[DFT-PBEsol] WMoCuAl9 (P312, No. 149), neutral Mo antisite on the Al site (Mo_Al) (site 2 of 4), 36 atoms/cell: N(E) within ~0.4 eV of E_F = 0.415 states/eV per atom
[DD-r2SCANH] CdZn3S3Se (P3m1, No. 156): calculated largest gap near E_F = 2.309 eV, calculated highest occupied to lowest unoccupied eigenvalue gap = 2.309 eV
[MEAM (force field)] Pt3Cu (P4/mmm): cell volume per atom = 14 Å³/atom
[TM] Ti2Mn2Co2GaAl (P-4m2, No. 115), neutral Al antisite on the Co site (Al_Co), 32 atoms/cell: N(E) within ~0.4 eV of E_F = 0.808 states/eV per atom, degree of spin polarisation around E_F = -50.92 %, total spin magnetic moment of the cell = 7.496 μ_B, largest local magnetic moment (spin contribution) = 1.725 μ_B
[mBEEF] (11-20)-oriented BaPdSbO6 surface (P312, No. 149), 5.3 Å thick (remark: doubtful: it includes the strain energy of another functional's geometry): surface energy σ = 1.0 J m-2
[DFT-PBEsol] (010)-oriented WCrO4 surface (Cmmm, No. 65), 6.7 Å thick (remark: not the ground state): surface energy σ = 0.9 J m-2
[evGW@r2SCAN] Rb2MgI4 (I4/mmm, No. 139): calculated VBM–CBM gap = 5.5 eV
[DFT-HSE06] Cs2K2Mg4SbAs3 (I4mm, No. 107): v_t (polycrystal) = 1.978 km s⁻¹, θ_D from the mean sound velocity = 207.2 K